Simulation summary

When the fluorite neptunium dioxide(110) surface (slab thickness = 5.6 Å) is calculated with PBEsol+U (remark: doubtful: it includes the strain energy of another functional's geometry), the surface energy γ is 1.58 J/m^2.

When trigonal MnTiBa2Se6 (#164) is calculated with HSE06, the computed electronic band gap is 0.00 eV.

When the hexagonal GaPt2La(10-10) surface (#194) (slab thickness = 15.2 Å) is calculated with PBEsol, the WF is 3.72 eV.

When a W(Ti) center in rhombohedral Mo2TiSi2C5 (#160) (1 out of 4) is calculated with r2SCAN, the ΔE_sub is 1.24 eV.